Simulation summary

With r2SCAN, we obtain for Na4InBr5 (I4/m) a harmonic average of the effective mass of holes over crystal directions of 0.532 m₀. Calculations on K4Li2AlGaP4 (I222) with PBEsol (remark: doubtful) yield a harmonic average of the effective mass of holes over crystal directions of 1.650 m₀.